Computed values

Task: estimate the DFT (PBEsol) result for Hf11AlN16 [P-4m2, tetragonal].
Answer: theoretical max. energy gap near EF 0.953 eV and theoretical ε(lowest unoccupied) − ε(highest occupied) 0.000 eV

Q: What does DFT (PBEsol) give for Cr3S4-type tricobalt tetraselenide(001) (15.8 Å film)?
A: The net spin moment is 0.1 μB per atom.

Task: estimate the DFT (PBE) result for MnP-type chromium(III) phosphide(010) (7.5 Å film) (remark: doubtful: it includes the strain energy of another functional's geometry).
Answer: surface energy per unit area 2.1 J/m^2

Q: What does rev-vdW-DF2 give for ScAgGe(10-10) [P-62m, hexagonal] (3.9 Å film)?
A: The electron work function is 4.2 eV.